Simulation summary

* hexagonal BiCuBa (11-20) (space group P-6m2), slab thickness = 11.6 Å: r²SCAN+SOC surface energy σ 0.64 J/m2
* TiV3 (space group P4/nmm), (100) surface, 8.9 Å film: BEEF-vdW (remark: doubtful: it includes the strain energy of another functional's geometry) surface energy σ 2.25 J/m2
* Al3P2Sb (space group Imm2), (100) surface, 12.1 Å film: PBEsol surface energy σ 0.77 J/m2
* rhombohedral AlPd2Sr (10-10) (space group R-3m), slab thickness = 10.0 Å: HSE06 (remark: doubtful: it includes the strain energy of another functional's geometry) surface energy σ 1.12 J/m2